Calculated properties

At the binary-encounter-Bethe (BEB) theory on Hartree-Fock orbitals with an ωB97M-V threshold level, gaseous AlCl2(NHtBu) (name: (tert-butylamido)dichloroaluminium) (remark: not checked against measurements) shows a kiz (Maxwellian, Te = 2 eV) of 3.4e-16 m³/s, a kiz (Maxwellian, Te = 3 eV) of 3.2e-15 m³/s, a kiz (Maxwellian, Te = 5 eV) of 2.4e-14 m³/s and a kiz (Maxwellian, Te = 10 eV) of 1.4e-13 m³/s.